{"compound": "amorphous Ga-Zn mixed oxide with a molar Ga-to-Zn ratio of 5:1", "system": "Ga atom (bonded to 5 O at 1.87 to 2.01 Å), pristine, quenched model 8", "method": "HSE06 on r²SCAN geometries", "remark": "such values missed their lab check; a learned potential made the glass", "quadrupole coupling C_Q of ⁷¹Ga [MHz]": 24.5}
{"compound": "amorphous In-Ga mixed oxide with a molar In-to-Ga ratio of 1:2", "system": "Ga atom (bonded to 4 O; to 5 O without the defect; 2.40 Å from the defect) at an O vacancy (charge +2; the missing O was bonded to 2 In and 2 Ga; nearest metals Ga at 2.3 Å, In at 2.4 Å, Ga at 2.4 Å, In at 2.4 Å and Ga at 3.3 Å)", "method": "HSE06 on r²SCAN geometries", "remark": "such values missed their lab check; a learned potential made the glass", "quadrupole coupling C_Q of ⁷¹Ga [MHz]": 4.3}
{"compound": "amorphous Ga-Zn mixed oxide with a molar Ga-to-Zn ratio of 1:5", "system": "Ga atom (bonded to 4 O at 1.82 to 1.88 Å), pristine, quenched model 5", "method": "HSE06 on r²SCAN geometries", "remark": "such values missed their lab check; a learned potential made the glass", "quadrupole coupling C_Q of ⁷¹Ga [MHz]": 11.6}
{"compound": "amorphous Ga-Zn mixed oxide with a molar Ga-to-Zn ratio of 1:1", "system": "Ga atom (bonded to 5 O; 2.62 Å from the defect) at interstitial H (charge +1; as a hydroxyl; nearest metals Zn at 2.3 Å, Ga at 2.3 Å, Zn at 2.4 Å, Ga at 2.6 Å and Ga at 2.6 Å)", "method": "LAK on r²SCAN geometries", "remark": "such values missed their lab check; a learned potential made the glass", "quadrupole coupling C_Q of ⁷¹Ga [MHz]": 20.7}
{"compound": "amorphous In-Ga mixed oxide with a molar In-to-Ga ratio of 1:5", "system": "Ga atom (bonded to 4 O at 1.84 to 1.88 Å) (the higher in coupling of 2 such), pristine, quenched model 8", "method": "HSE06 on r²SCAN geometries", "remark": "such values missed their lab check; a learned potential made the glass", "quadrupole coupling C_Q of ⁷¹Ga [MHz]": 11.3}
{"compound": "amorphous In-Ga mixed oxide with a molar In-to-Ga ratio of 1:1", "system": "Ga atom (bonded to 4 O; to 5 O without the defect; 2.26 Å from the defect) at an O vacancy with one H 2.4 Å away (charge -1; as H on metal; the missing O was bonded to 1 In and 2 Ga; the metals nearest to the vacant site are Ga at 1.3 Å, In at 1.9 Å, Ga at 2.2 Å, Ga at 3.6 Å and In at 3.6 Å)", "method": "r2SCAN", "remark": "such values missed their lab check; a learned potential made the glass; metals trap two of the electrons, and in HSE06 such forms are almost never as stable as charge +1; the sign means little, as η is near 1", "quadrupole coupling C_Q of ⁷¹Ga [MHz]": -9.5, "field-gradient asymmetry η": 0.94}
{"compound": "amorphous In-Ga mixed oxide with a molar In-to-Ga ratio of 2:1", "system": "Ga atom (bonded to 5 O; 3.07 Å from the defect) at an O vacancy (charge 0; the missing O was bonded to 2 In and 1 Ga; nearest metals Ga at 1.6 Å, In at 1.9 Å, In at 2.6 Å, Ga at 3.1 Å and In at 3.6 Å)", "method": "HSE06 on r²SCAN geometries", "remark": "such values missed their lab check; a learned potential made the glass", "quadrupole coupling C_Q of ⁷¹Ga [MHz]": -12.2}
{"compound": "Ga2O3 with an amorphous structure", "system": "Ga atom (neighbours O at 1.83, 1.92 and 1.96 Å; H at 1.51 Å; nearest metal Ga at 2.85 Å; 1.51 Å from the defect) at interstitial H (charge -1; as H on metal; nearest metals Ga at 1.5 Å, Ga at 2.4 Å, Ga at 3.1 Å, Ga at 3.2 Å and Ga at 3.3 Å)", "method": "r2SCAN", "remark": "such values missed their lab check; a learned potential made the glass; usually not the lowest form at this charge; the sign means little, as η is near 1", "quadrupole coupling C_Q of ⁷¹Ga [MHz]": -38.7, "field-gradient asymmetry η": 0.98}
{"compound": "amorphous indium gallium zinc oxide with an atomic ratio of In:Ga:Zn = 1:4:1", "system": "Ga atom (bonded to 4 O at 1.81 to 1.89 Å) (the higher in coupling of 2 such), pristine, quenched model 8", "method": "HSE06 on r²SCAN geometries", "remark": "such values missed their lab check; a learned potential made the glass", "quadrupole coupling C_Q of ⁷¹Ga [MHz]": -17.1}
{"compound": "amorphous indium gallium zinc oxide with an atomic ratio of In:Ga:Zn = 5:1:6", "system": "Ga atom (bonded to 4 O; 3.74 Å from the defect) at an O vacancy holding one H (charge +1; as H on metal; the missing O was bonded to 4 Zn; nearest metals Zn at 1.9 Å, Zn at 1.9 Å, Zn at 1.9 Å, Zn at 2.2 Å and Ga at 3.4 Å)", "method": "HSE06 on r²SCAN geometries", "remark": "such values missed their lab check; a learned potential made the glass", "quadrupole coupling C_Q of ⁷¹Ga [MHz]": -10.2}
{"compound": "amorphous indium gallium zinc oxide with an atomic ratio of In:Ga:Zn = 1:1:4", "system": "Ga atom (bonded to 4 O; 3.73 Å from the defect) at an O vacancy (charge +2; the missing O was bonded to 1 In and 2 Zn; nearest metals Zn at 1.9 Å, Zn at 2.2 Å, Zn at 2.6 Å, In at 3.0 Å and In at 3.4 Å)", "method": "r2SCAN", "remark": "such values missed their lab check; a learned potential made the glass", "quadrupole coupling C_Q of ⁷¹Ga [MHz]": 15.1, "field-gradient asymmetry η": 0.78}
{"compound": "amorphous Ga-Zn mixed oxide with a molar Ga-to-Zn ratio of 2:1", "system": "Ga atom (bonded to 4 O; 3.15 Å from the defect) at interstitial H (charge -1; as H on metal; nearest metals Ga at 1.5 Å, Ga at 2.5 Å, Ga at 2.8 Å, Ga at 3.0 Å and Ga at 3.1 Å)", "method": "HSE06 on r²SCAN geometries", "remark": "such values missed their lab check; a learned potential made the glass; usually not the lowest form at this charge", "quadrupole coupling C_Q of ⁷¹Ga [MHz]": 17.9}